Computed values

A pair made of La substituting for Al and an O vacancy defect (La_Al–Vac_O) in α-Al2O3 (space group #167) (charge +1, spin 1/2, about C1 symmetry, nucleus: O with 4 Al at 1.92 to 2.00 Å, 4.25 Å from the atom with the most spin) was studied in HSE06, where its net p spin on the atom (in its PAW sphere) equals 0.011 electrons.
Within HSE06, a pair made of Si substituting for Y and interstitial H (Si_Y–H_i) in cubic Y2O3 (charge +1, spin 1/2, on the Y site with 6 O at a mean 2.28 Å, about C1 symmetry, nucleus: O with 1 Si at 1.66 Å and 3 Y at 2.37 to 2.68 Å, 1.66 Å from the atom with the most spin) (remark: this charge is never the stable one) is found to have a net p spin on the atom (in its PAW sphere) of 0.037 electrons.
Within HSE06, a pair made of C substituting for O and Ga substituting for Zr (C_O–Ga_Zr) in monoclinic ZrO2 (space group #14) (charge 0, spin 1/2, on the O site with 3 Zr at a mean 2.09 Å, about C1 symmetry, nucleus: O with 1 C at 1.43 Å and 3 Zr at 2.17 to 2.30 Å, 1.43 Å from the atom with the most spin) (remark: this charge is never the stable one) is found to have a net p spin on the atom (in its PAW sphere) of 0.058 electrons.
A pair made of Sc substituting for Hf and Ti substituting for Hf (Sc_Hf–Ti_Hf) in monoclinic HfO2 (charge 0, spin 1/2, about C1 symmetry, nucleus: O with 2 Hf at 2.15 to 2.23 Å and 1 Sc at 2.19 Å, with the most spin) was studied in HSE06 (remark: a lower, rearranged state exists), where its net p spin on the atom (in its PAW sphere) equals 0.647 electrons.
Within HSE06, a pair made of Al substituting for Ga and Li substituting for Ga (Al_Ga–Li_Ga) in beta-Ga2O3 (space group #12) (charge +1, spin 3/2, on the Ga site with 4 O at a mean 1.84 Å and the Ga site with 6 O at a mean 2.00 Å, about C1 symmetry, nucleus: O with 2 Ga at 1.89 to 2.01 Å and 1 Li at 1.93 Å, 3.05 Å from the atom with the most spin) (remark: the ground state is unsure) is found to have a net p spin on the atom (in its PAW sphere) of 0.665 electrons.
Within HSE06, Mn on Ga's site next to interstitial H in wurtzite GaN (space group P63mc) (charge +1, spin 2, about Cs symmetry, nucleus: N with 4 Ga at 1.98 to 2.02 Å and 1 Mn at 2.43 Å, 2.43 Å from the atom with the most spin) is found to have a net p spin on the atom (in its PAW sphere) of 0.042 electrons.
Zn substituting for Al (Zn_Al) in w-AlN (charge 0, spin 1/2, about C3v symmetry, nucleus: N with 3 Al at 1.85 to 1.89 Å and 1 Zn at 1.97 Å, 3.3 Å from the atom with the most spin, mean of 3 alike) was studied in HSE06, where its net p spin on the atom (in its PAW sphere) equals 0.038 electrons.
Within HSE06, a pair made of N substituting for O and Ti substituting for In (N_O–Ti_In) in bixbyite In2O3 (charge +1, spin 1/2, on the In site with 6 O at a mean 2.19 Å, about C1 symmetry, nucleus: O with 4 In at 2.14 to 2.23 Å, 2.87 Å from the atom with the most spin) (remark: this charge is never the stable one) is found to have a net p spin on the atom (in its PAW sphere) of 0.024 electrons.
Within HSE06, Sc on Ge's site in rutile GeO2 (space group P42/mnm) (charge 0, spin 1/2, about Cs symmetry, nucleus: O with 2 Ge at 1.95 to 1.97 Å and 1 Sc at 2.16 Å, with the most spin) is found to have a net p spin on the atom (in its PAW sphere) of 0.637 electrons.
Within HSE06, a pair made of As substituting for Si and Ga substituting for Si (As_Si–Ga_Si) in α-quartz SiO2 (space group #154) (charge +1, spin 1/2, about C1 symmetry, nucleus: O with 1 Si at 1.70 Å and 1 Ga at 1.94 Å, with the most spin) (remark: HSE06, which gave the structure, may spread the hole too far) is found to have a net p spin on the atom (in its PAW sphere) of 0.677 electrons.
Ti substituting for La (Ti_La) in hexagonal La2O3 (charge 0, spin 1/2, about Cs symmetry, nucleus: O with 1 Ti at 1.91 Å and 3 La at 2.50 to 2.58 Å, 1.91 Å from the atom with the most spin, mean of 2 alike) was studied in HSE06, where its net p spin on the atom (in its PAW sphere) equals -0.011 electrons.
Ga on Hf's site next to W on Hf's site in HfZrO4 (space group Pc) (polar orthorhombic phase, Hf and Zr in alternate (001) planes, charge -2, spin 3/2, about C1 symmetry, nucleus: O with 1 Hf at 2.03 Å and 2 Zr at 2.03 to 2.15 Å, 2.86 Å from the atom with the most spin) was studied in HSE06, where its net p spin on the atom (in its PAW sphere) equals 0.009 electrons.
Within HSE06, a pair made of Ga substituting for Ti and interstitial H (Ga_Ti–H_i) in rutile TiO2 (charge -1, spin 1/2, about C1 symmetry, nucleus: O with 3 Ti at 1.89 to 2.04 Å, 2.04 Å from the atom with the most spin) is found to have a net p spin on the atom (in its PAW sphere) of -0.007 electrons.
Cu on Zn's site next to a vacancy of O in wurtzite ZnO (space group P63mc) (charge 0, spin 1/2, about Cs symmetry, nucleus: O with 1 Cu at 1.91 Å and 3 Zn at 2.00 Å, 1.91 Å from the atom with the most spin) was studied in HSE06 (remark: this charge is never the stable one), where its net p spin on the atom (in its PAW sphere) equals 0.092 electrons.
Within HSE06, Al on Mg's site next to a vacancy of Mg in MgO (space group Fm-3m) (charge 0, spin 1/2, about Cs symmetry, nucleus: O with 5 Mg at 2.00 to 2.07 Å, 3.05 Å from the atom with the most spin, mean of 2 alike) (remark: HSE06, which gave the structure, may spread the hole too far; its structure isn't quite that of the measured centre) is found to have a net p spin on the atom (in its PAW sphere) of 0.032 electrons.
Within HSE06, a pair made of Si substituting for B and a B vacancy defect (Si_B–Vac_B) in c-BN (charge +1, spin 3/2, about Cs symmetry, nucleus: N with 3 B at 1.53 Å, with the most spin) is found to have a net p spin on the atom (in its PAW sphere) of 0.497 electrons.
A pair made of La substituting for Hf and P substituting for Si (La_Hf–P_Si) in Hf1 O4 Si1 (space group #141) (charge +1, spin 1/2, about C2v symmetry, nucleus: O with 1 Si at 1.62 Å, 1 Hf at 2.20 Å and 1 La at 2.29 Å, 2.64 Å from the atom with the most spin, mean of 2 alike) was studied in HSE06, where its net p spin on the atom (in its PAW sphere) equals 0.145 electrons.
Within HSE06, W substituting for Ti (W_Ti) in antiferrodistortive SrTiO3 (charge +1, spin 1/2, about C1 symmetry, nucleus: O with 1 Ti at 1.96 Å, 1 W at 1.97 Å and 2 Sr at 2.72 to 2.81 Å, 1.97 Å from the atom with the most spin) (remark: some of the distortion may be the host's own) is found to have a net p spin on the atom (in its PAW sphere) of -0.004 electrons.
Within HSE06, technetium substituting for gallium in InGaZnO4 (space group P2/m, monoclinic) (Ga and Zn ordered in rows, charge +1, spin 3/2, about Cs symmetry, nucleus: O with 1 Ga at 1.87 Å, 1 Tc at 1.96 Å and 1 Zn at 2.05 Å, 1.96 Å from the atom with the most spin, mean of 2 alike) is found to have a net p spin on the atom (in its PAW sphere) of 0.074 electrons.